Simulation summary

HfO2 (space group Pca21), interstitial O, charge +1, spin 1/2, about C1 symmetry by HSE (remark: this charge is never the stable one; the electron may be partly the host's own) -> total spin population on the Hf atoms -0.01 electrons, total spin population on the O atoms 1.01 electrons
HfZrO4 (space group Pc), N on O's site, polar orthorhombic phase, Hf and Zr in alternate (001) planes, charge +2, spin 1/2, on the O site with 2 Hf and 1 Zr at a mean 2.11 Å, about C1 symmetry by r²SCAN on HSE06 geometries -> total spin population on the Hf atoms 0.01 electrons, total spin population on the N atoms 0.74 electrons, total spin population on the O atoms 0.25 electrons, total spin population on the Zr atoms 0.00 electrons